Computed values

* (100) La<sub>2</sub>YMgSiN<sub>5</sub> surface in P-1, no. 2: HSE06, as a correction to r²SCAN+rVV10 (remark: about 0.6 eV more on a face of like energy) ionisation energy (IE) of the most stable crystal face calculated with HSE06 3.15 eV, EA (HSE06) 1.99 eV
* CuCdSCl in Pmmn, (001) surface: HSE06, as a correction to r²SCAN+rVV10 (remark: the crystal distorts in a learned potential) ionisation energy (IE) of the most stable crystal face calculated with HSE06 6.06 eV, EA (HSE06) 4.82 eV
* (001) ordered Li<sub>2</sub>Hg<sub>0.5</sub>Cd<sub>0.5</sub>SnS<sub>4</sub> surface in P-42m, no. 111: HSE06, as a correction to r²SCAN+rVV10 ionisation energy (IE) of the most stable crystal face calculated with HSE06 5.56 eV, EA (HSE06) 2.84 eV
* (0001) HfP<sub>2</sub>S<sub>6</sub> surface in R3, no. 146: HSE06, as a correction to r²SCAN+rVV10 ionisation energy (IE) of the most stable crystal face calculated with HSE06 7.05 eV, EA (HSE06) 4.26 eV
* (001) NaLi<sub>10</sub>Ca<sub>4</sub>NbSi<sub>4</sub>S<sub>20</sub> surface in C2, no. 5: HSE06, as a correction to r²SCAN+rVV10 (remark: a learned potential puts a cut that couldn't be used 0.07 J/m² lower) ionisation energy (IE) of the most stable crystal face calculated with HSE06 7.12 eV, EA (HSE06) 4.73 eV
* (010) TlYMgS<sub>3</sub> surface in Cmcm, no. 63: HSE06, with the vacuum from r²SCAN+rVV10 ionisation energy (IE) of the most stable crystal face calculated with HSE06 5.46 eV
* La2GaN3 in C2/c, (010) surface: HSE06, as a correction to r²SCAN+rVV10 (remark: about 1.5 eV more on a face of like energy) ionisation energy (IE) of the most stable crystal face calculated with HSE06 2.73 eV, EA (HSE06) 0.09 eV
* (001) Sr<sub>2</sub>ZnO<sub>2</sub>Cl<sub>2</sub> surface in I4/mmm, no. 139: HSE06, with the vacuum from r²SCAN ionisation energy (IE) of the most stable crystal face calculated with HSE06 5.28 eV, EA (HSE06) 1.92 eV
* (0001) Cs<sub>2</sub>Sr<sub>2</sub>Te<sub>3</sub> surface in R-3m, no. 166: HSE06, as a correction to r²SCAN+rVV10 ionisation energy (IE) of the most stable crystal face calculated with HSE06 1.64 eV, EA (HSE06) -0.83 eV
* (100) RbLiO surface in Cmce, no. 64: HSE06, as a correction to r²SCAN ionisation energy (IE) of the most stable crystal face calculated with HSE06 2.17 eV, EA (HSE06) -1.55 eV
* (010) In(OH)S surface in Cmc2<sub>1</sub>, no. 36: HSE06, as a correction to r²SCAN+rVV10 ionisation energy (IE) of the most stable crystal face calculated with HSE06 5.42 eV, EA (HSE06) 3.56 eV
* RbAu in P63/mmc, (10-10) surface: HSE06, as a correction to r²SCAN ionisation energy (IE) of the most stable crystal face calculated with HSE06 5.16 eV, EA (HSE06) 1.94 eV
* (121) RbKBa<sub>4</sub>SbAsO<sub>2</sub> surface in Pmma, no. 51: HSE06, as a correction to r²SCAN+rVV10 (remark: about 0.8 eV more on a face of like energy) ionisation energy (IE) of the most stable crystal face calculated with HSE06 1.81 eV, EA (HSE06) 0.84 eV
* (100) Hg<sub>2</sub>SO<sub>3</sub>F<sub>4</sub> surface in P2<sub>1</sub>/c, no. 14: HSE06, as a correction to r²SCAN+rVV10 ionisation energy (IE) of the most stable crystal face calculated with HSE06 9.31 eV, EA (HSE06) 6.50 eV
* (0001) TlYS<sub>2</sub> surface in R-3m, no. 166: HSE06, with the vacuum from r²SCAN+rVV10 ionisation energy (IE) of the most stable crystal face calculated with HSE06 4.15 eV
* (101) K<sub>3</sub>LuH<sub>6</sub> surface in P2<sub>1</sub>/c, no. 14: HSE06, as a correction to r²SCAN (remark: about 1.2 eV more on a face of like energy) ionisation energy (IE) of the most stable crystal face calculated with HSE06 4.93 eV, EA (HSE06) 0.69 eV
* (001) Li<sub>2</sub>CdSnS<sub>4</sub> surface in C2/m, no. 12: HSE06, as a correction to r²SCAN+rVV10 ionisation energy (IE) of the most stable crystal face calculated with HSE06 6.82 eV, EA (HSE06) 4.09 eV
* (001) SnP<sub>2</sub>S<sub>7</sub> surface in C2, no. 5: HSE06, as a correction to r²SCAN+rVV10 ionisation energy (IE) of the most stable crystal face calculated with HSE06 6.91 eV, EA (HSE06) 4.39 eV
* (0001) K<sub>2</sub>Ra<sub>2</sub>BaO<sub>4</sub> surface in R-3m, no. 166: HSE06, as a correction to r²SCAN ionisation energy (IE) of the most stable crystal face calculated with HSE06 1.52 eV, EA (HSE06) -1.85 eV
* RbLi2Bi3Te3S3 in C2/m, (001) surface: HSE06, as a correction to r²SCAN+rVV10 ionisation energy (IE) of the most stable crystal face calculated with HSE06 2.32 eV, EA (HSE06) 0.48 eV
* Rb2Sr8Te9 in R-3m, (0001) surface: HSE06, as a correction to r²SCAN+rVV10 ionisation energy (IE) of the most stable crystal face calculated with HSE06 1.18 eV, EA (HSE06) -1.14 eV
* (0001) W<sub>6</sub>Mo<sub>3</sub>Se<sub>26</sub>S<sub>16</sub> surface in P3, no. 143: HSE06, as a correction to r²SCAN+rVV10 ionisation energy (IE) of the most stable crystal face calculated with HSE06 5.72 eV, EA (HSE06) 3.79 eV
* BaO in P63/mmc, (0001) surface: HSE06, as a correction to r²SCAN ionisation energy (IE) of the most stable crystal face calculated with HSE06 3.65 eV, EA (HSE06) 0.17 eV [expt.: BaO (Fm-3m): ionisation energy = 5 eV (photoemission threshold), electron affinity = 1.3 eV]
* KBaTeF in P4/nmm, (001) surface: HSE06, as a correction to r²SCAN+rVV10 ionisation energy (IE) of the most stable crystal face calculated with HSE06 3.32 eV, EA (HSE06) 0.38 eV
* (001) Sr<sub>3</sub>Zr<sub>2</sub>O<sub>7</sub> surface in I4/mmm, no. 139: HSE06, with the vacuum from r²SCAN ionisation energy (IE) of the most stable crystal face calculated with HSE06 5.16 eV, EA (HSE06) 0.41 eV
* Ca2In(OH)S3 in R-3m, (0001) surface: HSE06, as a correction to r²SCAN+rVV10 ionisation energy (IE) of the most stable crystal face calculated with HSE06 7.54 eV, EA (HSE06) 4.49 eV
* KDyO2 in R-3m, No. 166, (10-14) face: HSE06, as a correction to r²SCAN (remark: 4f levels left out) ionisation energy (IE) of the most stable crystal face calculated with HSE06 4.97 eV, EA (HSE06) -0.56 eV
* (010) BaSn<sub>2</sub>O<sub>5</sub> surface in Cmcm, no. 63: HSE06, as a correction to r²SCAN ionisation energy (IE) of the most stable crystal face calculated with HSE06 4.46 eV, EA (HSE06) 1.38 eV
* (0001) RbZnSb surface in P6<sub>3</sub>/mmc, no. 194: HSE06, as a correction to r²SCAN+rVV10 (remark: about 2.4 eV more on a face of like energy) ionisation energy (IE) of the most stable crystal face calculated with HSE06 1.33 eV, EA (HSE06) 0.07 eV
* (001) Sr<sub>2</sub>CaONF surface in Pnma, no. 62: HSE06, as a correction to r²SCAN ionisation energy (IE) of the most stable crystal face calculated with HSE06 2.87 eV, EA (HSE06) -0.10 eV
* InO(OH) (indium oxyhydroxide) in Pmn2<sub>1</sub>, no. 31, (010) face: HSE06, as a correction to r²SCAN+rVV10 (remark: about 1.2 eV more on a face of like energy) ionisation energy (IE) of the most stable crystal face calculated with HSE06 6.24 eV, EA (HSE06) 2.53 eV
* Bi3Li2RbSe3S3 in C2/m, #12, (001) slab: HSE06, as a correction to r²SCAN+rVV10 ionisation energy (IE) of the most stable crystal face calculated with HSE06 2.56 eV, EA (HSE06) 0.69 eV